DFT results

PBEsol predicts that zb-Al0.67Sc0.33N with 12.5% of the cations replaced by Be and 4.17% of the N sites left vacant for charge compensation (relaxed lattice parameters and positions (zero stress), one Al26Sc16Be6N46 SQS, no configurational averaging) (remark: not checked against measurements) has a ΔE relative to wurtzite of 94.4 meV per formula unit.